Computed values

r2SCAN+rVV10 predicts that the reaction O-WF3(OH)2* + H2O → O-WF2(OH)3* + HF (co-reactant's ligand exchange; following O-H* + WF6 → O-WF5* + HF and then O-WF5* + H2O → O-WF4(OH)* + HF and then O-WF4(OH)* + H2O → O-WF3(OH)2* + HF; the grafted W is bonded to one O of the surface) on α-cristobalite SiO2(101) slab with 4.9 single Si–OH groups per square nanometer of surface (1.63 nm² surface cell) has a zero-point correction to the barrier height measured from the adsorbed reactants of -0.02 eV, a ZPE correction to the TS energy (relative to separated reactants) of 0.09 eV, a change in zero-point energy upon adsorption, before any reaction of 0.11 eV and a ZPE contribution to ΔE_rxn (separated products relative to separated reactants) of -0.04 eV.